1. β-Si3N4(0001) slab carrying 6.0 OH and 6.0 NH surface groups per nm², reaction O-H* + HfCl4 → O-HfCl3* + HCl at a full inhibitor layer of bis(dimethylamino)dimethylsilane (bound by SiMe2(NMe2)2 + H* → SiC4H12N* + C2H7N; 2.0 per nm²), less one molecule per cell,, lateral cell area 1.50 nm², under 10 Pa of gas: transition-state theory on ωB97M-V//r2SCAN+rVV10 (remark: not checked against measurements; from a constrained structure, not a true saddle; the slab has a lower form; with estimated vibrations) Arrhenius activation energy of the reaction from the adsorbed state at 250 °C 1.56 eV, base-10 logarithm of the unimolecular rate constant from the adsorbed state in s⁻¹ at 250 °C -1.9, log10 of the reactive sticking coefficient at 250 °C -3.1
2. a-SiO2 with a surface OH coverage of 4.1 per nm², reaction O-H* + HfI4 → O-HfI3* + HI at a full inhibitor layer of (dimethylamino)trimethylsilane (bound by SiMe3(NMe2) + H* → SiC3H9* + C2H7N; 2.8 per nm²), less one molecule per cell,, lateral cell area 1.45 nm², under 10 Pa of gas: transition-state theory on ωB97M-V//r2SCAN+rVV10 (remark: not checked against measurements; one patch of a glass that a learned potential made; the slab has a lower form; with estimated vibrations) Arrhenius activation energy of the reaction from the adsorbed state at 250 °C 0.78 eV, base-10 logarithm of the unimolecular rate constant from the adsorbed state in s⁻¹ at 250 °C 5.6, log10(k_rev/s⁻¹) at 250 °C 7.6, Ea for desorption of the gaseous product (Arrhenius, 250 °C) 0.34 eV, log10(k_des/s⁻¹) of the gaseous product at 250 °C 11.9, log10 of the reactive sticking coefficient at 250 °C -2.9